First-principles data

## AgMnBr3 (C2/m), (010) surface, 12.2 Å film
DFT-HSE06 results
EA: 3.68 eV